crystal  symmetry  system  functional  remark  result
C  Fd3̄m  pair made of magnesium on a lattice site and boron on a lattice site (Mg_C–B_C), in its lowest form at each charge  DFT-r2SCAN  -  relaxation volume in charge state +1 with the Fermi level at the valence band maximum 10.9 Å3; Ω_rel for q = +1 with EF at the conduction-band minimum 11.7 Å3; gradient of formation energy against tensile biaxial strain, (001) plane, charge +1, p-type limit (EF at VBM) -548 meV/%; first derivative of the defect formation energy with respect to tensile strain, [110] uniaxial stress, q = +1, Fermi level pinned at the top of the valence band -270 meV/%
diamond cubic Si  Fd-3m  B on Si's site next to Sb on Si's site, in its lowest form at each charge  DFT-r2SCAN  -  V_rel (q = 0) -5.5 Å3; strain derivative of the formation energy in charge state 0 under tensile biaxial strain in the (001) plane 42 meV/%; dE_f/dε for uniaxial stress ∥ [110] (ε > 0 in tension, q = 0, min. over orientations) 15 meV/%; rate of change of the formation energy with uniaxial-stress tensile strain along [110], q = 0, highest value over orientations 25 meV/%
HfO2  Pca21  W on Hf's site, in its lowest form at each charge  DFT-r2SCAN  not checked against measurements  relaxation volume in charge state +2 with the Fermi level at the valence band maximum -3.9 Å3; Ω_rel for q = +2 with EF at the conduction-band minimum -0.3 Å3; gradient of formation energy against tensile biaxial strain, (001) plane, charge +2, p-type limit (EF at VBM) 53 meV/%; first derivative of the defect formation energy with respect to tensile strain, [100] uniaxial stress, q = +2, Fermi level pinned at the top of the valence band -39 meV/%
4H-SiC  P6₃mc  gallium interstitial defect (Gaᵢ), in the lowest form on its migration path  DFT-HSE06  a rival form or path lies close; not checked against measurements  relaxation volume in charge state +1 with the Fermi level at the valence band maximum 14.9 Å3; Ω_rel for q = +1 with EF at the conduction-band minimum 15.3 Å3
Ta  Im3̄m  cadmium on a lattice site (Cd_Ta)  RPBE  the same calculation in PBEsol missed its lab check  relaxation volume 2.3 Å3; rate of change of formation energy with (110) in-plane biaxial tensile strain -26 meV/%; dE_f/dε (uniaxial stress ∥ [100], tensile ε > 0) -6 meV/%
alpha-quartz SiO2  P3221  interstitial K, in the lowest form on its migration path  DFT-HSE06  depends on the cell's size; not checked against measurements  relaxation volume in charge state +1 with the Fermi level at the valence band maximum 31.1 Å3; Ω_rel for q = +1 with EF at the conduction-band minimum 47.9 Å3
α-Ti  -  vanadium on a lattice site  DFT-PBEsol  this method missed its lab check  relaxation volume -3.7 Å3; rate of change of formation energy with (001) in-plane biaxial tensile strain 38 meV/%; dE_f/dε (uniaxial stress ∥ [100], tensile ε > 0) 11 meV/%
wurtzite ZnO  P6₃mc  pair made of a lithium interstitial defect and a copper-for-zinc substitution (Liᵢ–Cu_Zn), in its lowest form at each charge  DD-r2SCAN  not checked against measurements  V_rel (q = 0) 7.8 Å3; strain derivative of the formation energy in charge state 0 under tensile biaxial strain in the (001) plane -40 meV/%; dE_f/dε for uniaxial stress ∥ [100] (ε > 0 in tension, q = 0, min. over orientations) -15 meV/%; rate of change of the formation energy with uniaxial-stress tensile strain along [100], q = 0, highest value over orientations -2 meV/%
β-Ga2O3  C2/m, monoclinic  substitutional technetium impurity at the gallium site, ground-state structure at each charge state q  DD-r2SCAN  not checked against measurements  relaxation volume in charge state +2 with the Fermi level at the valence band maximum 3.5 Å3; Ω_rel for q = +2 with EF at the conduction-band minimum 17.8 Å3
zinc-blende Si₀.₅Ge₀.₅  -  cobalt interstitial defect (Coᵢ), an ordered alloy, in its lowest form at each charge  DFT-r2SCAN  not checked against measurements  relaxation volume in charge state +1 with the Fermi level at the valence band maximum 4.7 Å3; Ω_rel for q = +1 with EF at the conduction-band minimum 1.9 Å3; gradient of formation energy against tensile biaxial strain, (001) plane, charge +1, p-type limit (EF at VBM) -32 meV/%; first derivative of the defect formation energy with respect to tensile strain, [110] uniaxial stress, q = +1, Fermi level pinned at the top of the valence band -15 meV/%
bixbyite In₂O₃  Ia3̄  scandium-for-indium substitution (Sc_In), in its lowest form at each charge  DD-r2SCAN  not checked against measurements  relaxation volume in charge state +1 with the Fermi level at the valence band maximum 0.0 Å3; Ω_rel for q = +1 with EF at the conduction-band minimum 5.7 Å3
wurtzite AlN  -  pair made of a vacancy on the nitrogen sublattice and a gallium-for-aluminum substitution (V_N–Ga_Al), in its lowest form at each charge  DD-r2SCAN  not checked against measurements  V_rel (q = 0) 0.9 Å3; strain derivative of the formation energy in charge state 0 under tensile biaxial strain in the (001) plane -6 meV/%; dE_f/dε for uniaxial stress ∥ [100] (ε > 0 in tension, q = 0, min. over orientations) -36 meV/%; rate of change of the formation energy with uniaxial-stress tensile strain along [100], q = 0, highest value over orientations 25 meV/%
beta-Si₃N₄  P6₃/m  pair made of a phosphorus-for-silicon substitution and a carbon-for-nitrogen substitution (P_Si–C_N), in its lowest form at each charge  DD-r2SCAN  not checked against measurements  relaxation volume in charge state +1 with the Fermi level at the valence band maximum 0.9 Å3; Ω_rel for q = +1 with EF at the conduction-band minimum 3.2 Å3
IrO₂  P4₂/mnm  H bound to the Ir vacancy, H next to 1 O  DFT-r2SCAN  rough, from a coarse k-mesh  relaxation volume -3.5 Å3
TiAlN₂  I4₁/amd  O bound to the Al vacancy, O next to 2 Al and 3 Ti and 1 N, host N displaced off the lattice sites  DFT-r2SCAN  rough, from a coarse k-mesh  relaxation volume 6.4 Å3
WN  Pm3̄m  hydrogen interstitial defect (Hᵢ), most stable site, H next to 6 W  DFT-r2SCAN  rough, from a coarse k-mesh  relaxation volume 1.0 Å3